First-principles data

Calculations on Cs2K2TeO5 [P42/mnm, No. 136] with DFT (r2SCAN) yield a rigidity modulus of 18 GPa and a tensile modulus of 48 GPa.
With DFT (r2SCAN), we obtain for TiGe [Pnma, No. 62] a rigidity modulus of 78 GPa and a tensile modulus of 197 GPa.